{"compound": "mono-F-terminated Si(100)-(2×1) (one F bonded to each dimer atom)", "system": "etch step F(g) → F (on its neighbour Si), with the surface's Si-Si parted (the first reaction of F• near the Si-Si back bond of (*Si)2SiF2; once the site has reacted with 1 F2), 1.18 nm^2 surface supercell", "method": "HSE06-D3(BJ)//r2SCAN+rVV10 with a CCSD(T) cluster correction", "remark": "not checked against measurements", "ΔE_rxn (separated reactants → product) [eV]": -2.89}
{"compound": "dissociation of adsorbed H₂O into adsorbed OH and an adsorbed H atom on Si-terminated MnP-type RhSi(011) (axes b < a < c)", "method": "r2SCAN+rVV10//rev-vdW-DF2", "remark": "not checked against measurements", "energy change of the surface reaction, each species adsorbed on its own [eV]": -0.95}
{"compound": "reaction Cu(CH3N(CH3)CH2C(CH3)O)(dmap)* → Cu(dmap)* + CH3N(CH3)CH2C(CH3)O* on Cu(111)", "system": "dmap: 1-dimethylamino-2-propoxide", "method": "rev-vdW-DF2", "remark": "this method puts whole depositions too far uphill", "energy change of the surface reaction, each species adsorbed on its own [eV]": 0.10}
{"compound": "reaction CH2CHCHC* → CHCHCHC* + H* on Si-terminated ZrSi2(021) (axes c < a < b)", "method": "rev-vdW-DF2", "remark": "not checked against measurements", "energy change of the surface reaction, each species adsorbed on its own [eV]": -0.12}
{"compound": "otherwise H-covered AlN(0001)-2×2 with N adatoms", "system": "reaction NH2* + H* → NH3(g) (recombinative desorption) at an adatom and the nearest rest atom (N-H and Al-NH2), 1.00 nm² cell", "method": "HSE06-D3(BJ)//r2SCAN+rVV10", "remark": "not checked against measurements", "E(separated products) − E(initial state) [eV]": 3.71, "reaction energy (to the adsorbed products, before desorption) [eV]": 1.90, "gaseous product desorption energy [eV]": 1.81}
{"compound": "reaction Ru(cymene)(chd)* + O* → Ru(cyclo[C(C(CH3)2)CHCHC(CH3)CHCH])(chd)* + OH* on Ru(0001)", "system": "chd: 1,3-cyclohexadiene, cymene: p-cymene", "method": "rev-vdW-DF2", "remark": "this method puts whole depositions too far uphill; a bond is so stretched that an adsorbate may be little more than its pieces", "energy change of the surface reaction, each species adsorbed on its own [eV]": -1.56}
{"compound": "Si₀.₅Ge₀.₅(100)-(2×1):H (1 H per dimer atom)", "system": "reaction Si-H* + SiH4 → Si-SiH3* + H2, simulation cell cross-section 1.22 nm²", "method": "HSE06-D3(BJ)//r2SCAN+rVV10", "remark": "not checked against measurements; one random arrangement of the alloy; other bonds change too", "reaction energy to the adsorbed products, relative to the separated reactants [eV]": -0.33, "net reaction energy with reactants and products at infinite separation [eV]": -0.28, "by-product desorption energy [eV]": 0.05}
{"compound": "scission of chemisorbed CH₃NCH into adsorbed CH₂NCH and adsorbed H on CsCl-type RuSi(110) with Ru/Si termination", "method": "RPBE//rev-vdW-DF2", "remark": "not checked against measurements", "energy change of the surface reaction, each species adsorbed on its own [eV]": 0.88}
{"compound": "the reaction CH2CHCHCH* → CHCHCHCH* + H* on Si-terminated hexagonal MoSi2(10-11)", "method": "rev-vdW-DF2", "remark": "not checked against measurements", "energy change of the surface reaction, each species adsorbed on its own [eV]": -0.10}
{"compound": "TiN(100) (clean surface)", "system": "reaction [C4H7O]* + Mo(NtBu)2(NMe2)2 → NMe2* + [C4H7O]Mo(NtBu)2(NMe2)* (Mo(NtBu)2(NMe2)2 = bis(tert-butylimido)bis(dimethylamido)molybdenum) at a full inhibitor layer of butanal (bound by butanal → C4H7O* + ½ H2; 5.6 per nm²), less one molecule per cell,, simulation cell cross-section 1.78 nm²", "method": "r2SCAN+rVV10", "remark": "not checked against measurements; a product has no bond to the surface, and might desorb; other bonds change too", "reaction energy to the adsorbed products, relative to the separated reactants [eV]": -0.17}
{"compound": "reaction Al(CH3)* → Al* + CH3* on Al/Ni-terminated NiAl(110) precovered with 12.8 Al per nm²", "system": "cell cross-section 0.94 nm^2", "method": "optB88-vdW//rev-vdW-DF2", "remark": "this method puts whole depositions too far uphill; the surface itself rearranges", "energy change of the surface reaction, each species adsorbed on its own [eV]": 0.32}
{"compound": "amorphous SiO₂ surface bearing 4.1 OH groups per nm²", "system": "reaction O-[C5H13O2Si]* + MoF6 → O-MoF5* + [C5H13O2Si]F at a full inhibitor layer of trimethoxy(propyl)silane (bound by Si(nPr)(OMe)3 + H* → SiC5H13O2* + CH4O; 2.8 per nm²), simulation cell cross-section 1.45 nm²", "method": "optB88-vdW//r2SCAN+rVV10", "remark": "not checked against measurements; one patch of a glass that a learned potential made; the slab has a lower form", "reaction energy to the adsorbed products, relative to the separated reactants [eV]": -0.14, "net reaction energy with reactants and products at infinite separation [eV]": 0.41}
{"compound": "Ta(CH₃)₃Cl* + AlH(CH₃)₂Cl* → TaH(CH₃)₃Cl* + Al(CH₃)₂Cl* step on the (110) surface of Al₃Ta with Al termination", "method": "r2SCAN+rVV10//rev-vdW-DF2", "remark": "this method puts whole depositions too far uphill", "energy change of the surface reaction, each species adsorbed on its own [eV]": -0.33}
{"compound": "amorphous Si₃N₄ with surface densities of 4.3 NH₂ and 4.3 NH per nm²", "system": "reaction MoO2Br2 → MoO2Br2* (in which the surface's Si-N bond parts) at a full inhibitor layer of acetylacetone (enol) (bound by Hacac + NH2* → C5H7O2* + NH3; 3.4 per nm²), less one molecule per cell,, simulation cell cross-section 1.16 nm²", "method": "HSE06-D3(BJ)//r2SCAN+rVV10", "remark": "not checked against measurements; its edge-sharing tetrahedra may be unusually reactive; one patch of a glass that a learned potential made; the slab has a lower form", "reaction energy to the adsorbed products, relative to the separated reactants [eV]": -1.16}
{"compound": "the reaction Al(Me-amd)* → Al* + Me-amd* on Al/Sc-terminated Al3Sc(111)", "system": "Me-amd: N,N'-dimethylacetamidinate", "method": "RPBE//rev-vdW-DF2", "remark": "this method puts whole depositions too far uphill", "energy change of the surface reaction, each species adsorbed on its own [eV]": 0.60}
{"compound": "Mo (110), bare", "system": "reaction Si(nPr)Cl3 → SiC3H7* + Cl* + Cl* + Cl* (in which further bonds part too; Si(nPr)Cl3 = trichloro(propyl)silane), simulation cell cross-section 1.12 nm²", "method": "RPBE//r2SCAN+rVV10", "remark": "not checked against measurements; other bonds change too", "reaction energy from the separated reactants to the adsorbed products, with the surface annealed [eV]": -3.66}
{"compound": "surface reaction MoO(NH₂)(ads) → MoO(ads) + NH₂(ads) on Mo/N-terminated β-Mo₂N(001)", "method": "RPBE//rev-vdW-DF2", "remark": "this method puts whole depositions too far uphill", "energy change of the surface reaction, each species adsorbed on its own [eV]": 1.22}
{"compound": "clean TaC(100) slab", "system": "etch step HCl(g) → Cl (on 1 Ta) + H (on 1 C) (HCl breaking its H-Cl bond), 1.29 nm^2 surface supercell", "method": "RPBE//r2SCAN+rVV10", "remark": "not checked against measurements", "ΔE_rxn (separated reactants → product) [eV]": -0.77}
{"compound": "bare W(110)", "system": "reaction Al(iBu)3 → C12H26Al* + H* (by C-H scission; Al(iBu)3 = triisobutylaluminium), 1.48 nm² cell", "method": "optB88-vdW//r2SCAN+rVV10", "remark": "not checked against measurements", "reaction energy from the separated reactants to the adsorbed products, with the surface annealed [eV]": -3.40}
{"compound": "chlorine abstraction from adsorbed Al(CH₃CH(CH₂)CH₃)2Cl by the aluminum/iridium-terminated (110) face of IrAl to leave Al(CH₃CH(CH₂)CH₃)2 and Cl on the surface", "method": "rev-vdW-DF2", "remark": "this method puts whole depositions too far uphill; an adsorbate has partly split", "energy change of the surface reaction, each species adsorbed on its own [eV]": 0.10}
{"compound": "reaction Al(CH3CH(CH2)CH3)2(Cp)* → Al(CH3CH(CH2)CH3)2* + (Cp)* on Al-terminated θ-CuAl2(001)", "method": "rev-vdW-DF2", "remark": "this method puts whole depositions too far uphill", "energy change of the surface reaction, each species adsorbed on its own [eV]": -0.34}
{"compound": "the reaction Al(CH3CH(CH2)CH3)Cl2* → Al(CH3CH(CH2)CH3)Cl* + Cl* on Al-terminated Al3Ti(110)", "method": "rev-vdW-DF2", "remark": "this method puts whole depositions too far uphill", "energy change of the surface reaction, each species adsorbed on its own [eV]": 0.21}
{"compound": "the reaction AlH3F* → AlH3* + F* on Al-terminated RuAl(100)", "method": "optB88-vdW//rev-vdW-DF2", "remark": "this method puts whole depositions too far uphill", "energy change of the surface reaction, each species adsorbed on its own [eV]": 0.50}
{"compound": "the reaction Ta(N(CH3)2)5* + H* → Ta(N(CH3)2)4* + HN(CH3)2* on Si-terminated TaSi2(10-12)", "method": "rev-vdW-DF2", "remark": "this method puts whole depositions too far uphill", "energy change of the surface reaction, each species adsorbed on its own [eV]": -1.60}
{"compound": "CHNH₂(ads) → CNH₂(ads) + H(ads) on NiSi(111) with mixed Ni/Si termination", "method": "r2SCAN+rVV10//rev-vdW-DF2", "remark": "not checked against measurements", "energy change of the surface reaction, each species adsorbed on its own [eV]": 0.26}
{"compound": "CF₄* → CF₃* + F* on Rh(111)", "method": "RPBE//rev-vdW-DF2", "remark": "not checked against measurements", "energy change of the surface reaction, each species adsorbed on its own [eV]": 0.38}
{"compound": "dissociation of adsorbed cyclo[CCCH₂CH₂CH(O)CHCH₂CH₂] into cyclo[CCCH₂CH₂CCH(O)CH₂CH₂]* and H* on Ir(211)", "method": "RPBE//rev-vdW-DF2", "remark": "not checked against measurements", "energy change of the surface reaction, each species adsorbed on its own [eV]": 0.51}
{"compound": "CH₃CH(CH₃)NCCHNC(CH₃)CH₃* → CH₃CH(CH₃)NCCH* + CH₃C(CH₃)N* on Co/Si-terminated CoSi(100)", "method": "rev-vdW-DF2", "remark": "not checked against measurements", "energy change of the surface reaction, each species adsorbed on its own [eV]": -0.08}
{"compound": "surface decomposition of CH₂CC* to CHCC* + H* on the Si termination of NiSi₂(111)", "method": "optB88-vdW//rev-vdW-DF2", "remark": "not checked against measurements", "energy change of the surface reaction, each species adsorbed on its own [eV]": 0.50}
{"compound": "Ir(CH₂CHCH₂)(CH₂CHCH)* → Ir(CH₂CHCH₂)* + CH₂CHCH* on Si-terminated IrSi(011) (lattice parameters b < a < c)", "method": "r2SCAN+rVV10//rev-vdW-DF2", "remark": "this method puts whole depositions too far uphill", "energy change of the surface reaction, each species adsorbed on its own [eV]": -0.40}
{"compound": "the reaction NbBr5* + SiCl3* → NbBr4* + SiBrCl3* on Si-terminated NbSi2(10-12)", "method": "rev-vdW-DF2", "remark": "this method puts whole depositions too far uphill", "energy change of the surface reaction, each species adsorbed on its own [eV]": 0.36}
{"compound": "adsorbed WOCl₄ + adsorbed Si → adsorbed WOCl₃ + adsorbed SiCl on Si-terminated tetragonal WSi₂(112)", "method": "r2SCAN+rVV10//rev-vdW-DF2", "remark": "this method puts whole depositions too far uphill; the surface itself rearranges", "energy change of the surface reaction, each species adsorbed on its own [eV]": -0.84}